## P on Si's site with added H near the interface of nitrided SiO2 on 4H-SiC(11-20), d = 2.2 Å into 4H-SiC from interface 1
r²SCAN results
remark: one site in one model; its depth differs with its charge; the same calculation in HSE06 missed its lab check
Fermi level above the 4H-SiC VBM at which charge states +2 and 0 have equal formation energy: 1.77 eV